Computed values

At the HSE level, NH$_{4}$NaMnP$_{2}$O$_{7}$·3H$_{2}$O(010) surface (space group Cc, monoclinic) (outermost layer H, subsurface 2 H, from the bulk band edges) shows an electron affinity (EA) of 0.63 eV.
At the DD-RSH-CAM level, the P vacancy (VP) in Zn$_{7}$P$_{10}$ (space group Fdd2, orthorhombic) (site 16b at 0.04 0.44 0.86) (remark: further charges may be stable) shows a (1+/1-) defect level above the top of the valence band of 1.04 eV and a (1+/1-) defect level below the bottom of the conduction band of 1.03 eV.
According to r²SCAN, Bi2Al4O9 (space group Pbam) has a nearest-neighbour Al–O distance of 1.74 Å and a nearest-neighbour Bi–O distance of 2.15 Å.
According to r²SCAN+rVV10 with HSE06 band edges, an Al dopant on a Mg site (AlMg) in SrCaMgSbAs (space group Cmc2$_{1}$, orthorhombic) (in the growth that favours it most) has a defect formation energy ΔH$_{D}$,q (q = +1, E$_{F}$ = E$_{V}$) of -0.34 eV and a defect formation energy ΔH$_{D}$,q (q = 0, E$_{F}$ = E$_{V}$) of 1.20 eV.
At the r²SCAN+U level, a neutral Ni vacancy in BiNi2BP2O10 (space group P21/m) (Ni-rich) shows a variation of the total magnetic moment of 2 μ_B.
At the r²SCAN level, the (10-11) surface of SrGa2 (space group P6/mmm) (ending in Ga over Sr) shows an out-of-plane displacement of outer gallium atoms (positive away from the slab centre) of -0.22 Å.
At the HSE level, a statistically disordered mixed crystal of WO$_{0.513}$S$_{1.487}$ (space group R3m, rhombohedral) shows a band gap from the valence band maximum to the conduction band edge near k = (0.17, 0.17, 0) of 1.81 eV.
At the r²SCAN level, the (310) surface of Cd2BeO3 (space group Cmc21) (ending in O over Cd) shows an isotropic surface stress f (tensile positive) of -0.7 N/m.
According to r²SCAN+rVV10 with HSE06 band edges, N vacancy in h-BN (space group P63/mmc) (in the growth that favours it most) (remark: The perfect crystal gains by a distortion that a defect or a carrier set off in another calculation, so it is probably unstable at 0 K, and these numbers are for the undistorted form) has a ΔH$_{f}$ (E$_{F}$ = E$_{VBM}$ + E$_{g}$/2) of 4.52 eV.
According to r²SCAN with HSE06 band edges, the F vacancy (VF) in CaSnF$_{6}$ (space group R$\bar{3}$, rhombohedral) has a zero-phonon line for hole capture in charge state 0 of 5.43 eV, a relaxation energy for hole capture in charge state 0 of 2.41 eV, an average phonon energy ⟨ħω⟩ for hole trapping at a defect of charge 0 of 43 meV, a S (Huang–Rhys, lower bound) for h⁺ capture at q = 0 of 55.3, a classical barrier for nonradiative hole capture in charge state 0 of 0.95 eV and a luminescence peak if a centre of charge 0 captures a hole radiatively of 3.02 eV.
At the r²SCAN+rVV10 level, the neutral As vacancy (VAs) in Ba$_{8}$As$_{4}$Br$_{3}$Cl (space group R$\bar{3}$m, rhombohedral) (site 3a at 0 0 0, As-rich) shows a formation energy without structural relaxation of 3.77 eV.
At the DD-RSH-CAM level, interstitial O (O$_{\mathrm{i}}$) in zircon-type scandium phosphate (space group I4$_{1}$/amd, tetragonal) shows a (1+/0) defect level above the top of the valence band of 2.17 eV, a (1+/0) defect level below the bottom of the conduction band of 6.70 eV, a (0/2-) defect level above the top of the valence band of 5.02 eV and a (0/2-) defect level below the bottom of the conduction band of 3.85 eV.
At the r²SCAN level, Ta$_{3}$As(20$\bar{1}$) surface (space group C2/c, monoclinic) (outermost layer Ta, subsurface As) shows an out-of-plane displacement of outer tantalum atoms (positive away from the slab centre) of -0.45 Å.
At the r²SCAN level, a self-localized hole in Ba$_{3}$Sn$_{2}$O$_{7}$ (space group I4/mmm, tetragonal) shows an energy gain upon self-trapping of 0.39 eV, an energy level above the valence band maximum of 1.25 eV, a lattice distortion energy of 0.86 eV and a hopping activation energy E$_{a}$ of 0.12 eV.
At the r²SCAN with HSE06 band edges level, a S dopant on a P site (SP) in skutterudite cobalt triphosphide (in the growth that favours it most) (remark: further charges may be stable) shows a ΔH$_{f}$ (E$_{F}$ = E$_{VBM}$ + E$_{g}$/2) of 0.96 eV.
At the r²SCAN level, ZrNiGa$_{2}$(110) surface (space group I4mm, tetragonal) (outermost layer a half layer of Ni$_{2}$Ga$_{4}$, subsurface Zr) shows an out-of-plane displacement of outer nickel atoms (positive away from the slab centre) of -0.42 Å and an out-of-plane displacement of outer gallium atoms (positive away from the slab centre) of -0.11 Å.